DFT results

| formula | theory | remark | dTS(C–C) of the breaking bond [angstrom] | magnitude of the imaginary frequency at the transition state in the rigid-slab approximation [cm-1] | net atomic Bader charges summed over the adsorbate in the transition state [e] | ZPE correction to Ea,fwd [eV] |
|---|---|---|---|---|---|---|
| elementary step CHCN* → CH* + CN* on CoSi2(110) with mixed Co/Si termination | rev-vdW-DF2 | the barrier may be too low, as DFT didn't follow the whole path | 2.38 | 255 | -2.83 | -0.08 |